Within r²SCAN+rVV10, the reaction Cl* + SiMe3* → SiMe3Cl (ligand's removal by a reducing agent's fragment; following SiMe3Cl → SiMe3* + Cl*; the grafted Si is bonded to three Ta of the surface) on adsorbate-free Ta(110) (1.23 nm² cell) is found to have a R(Si-Cl) in the transition-state geometry, new bond of 2.50 Å, a TS bond length r(Si–Ta), shortest of 3 bonds broken in the reaction of 3.60 Å, a length of the longest of 3 scissile Si–Ta bonds in the TS geometry of 4.57 Å, a TS bond length r(Cl–Ta), shortest of 3 bonds broken in the reaction of 2.61 Å, a length of the longest of 3 scissile Cl–Ta bonds in the TS geometry of 3.53 Å and a TS bond length of the shorter of the two C–Ta bonds that are cleaved of 3.93 Å.
The reaction SiH2Cl* → SiH2* + Cl* (further dissociation; following SiH2Cl2 → SiH2Cl* + Cl*; the grafted Si is bonded to three Co of the surface) on bare Co(0001) (0.84 nm² cell) was studied in r²SCAN+rVV10, where its TS bond length of the Si–Cl bond that is cleaved equals 2.35 Å and its lower bound on the magnitude of the imaginary frequency at the transition state equals 84 cm-1.
The etch step (*O)SiF3 + HCl(g) → *OH + SiClF3(g) (HCl breaking the last Si-O back bond; once the site has reacted with 3 HF) on bare α-quartz SiO2(0001), closed by siloxane bridges (1.44 nm² cell) was studied in r²SCAN+rVV10, where its Si-Cl distance at the transition state (a bond that the reaction forms) equals 2.38 Å, its O-H distance at the transition state (a bond that the reaction forms) equals 1.17 Å, its scissile Cl–H bond length in the transition structure equals 1.62 Å, its scissile Si–O bond length in the transition structure equals 1.75 Å and its transition-state imaginary frequency ν‡ (lower limit) equals 589 cm-1.